Simulation summary

Compound	Theory	Reverse breakdown voltage [V]	E_th for electron-initiated impact ionization [eV]
1 µm AlGaAs2 film with a doping density of 1 × 10^15 cm^-3	VASP (mBJ)	41.8	3.13